Calculated properties

HfCl3(OH)3²⁻ ion in water solution, octahedrally coordinated, singlet spin state by B3LYP-D4/C-PCM with 12 explicit outer waters => average first-shell Hf–Cl distance 2.608 angstrom, mean Hf–OH bond distance 2.035 angstrom, number of H-bonds donated to outer-shell waters 3, number of H-bonds accepted from outer-shell waters 8